According to r2SCAN meta-GGA, an oxygen vacancy defect in baddeleyite-type hafnium oxide (O site with Hf coordination number 4 and average bond distance 2.20 Å, supercell moment 1 μB for charge +1, 0 μB for charge 0, metastable atomic arrangement for charge +1) (remark: the host also self-traps holes; such barriers missed their lab check, and real ones can be far lower) has a hole capture barrier Eb (classical, CCD, initial charge state q = 0) of 1.15 eV and a non-radiative hole-capture barrier by Marcus theory, starting from charge state 0 of 1.07 eV.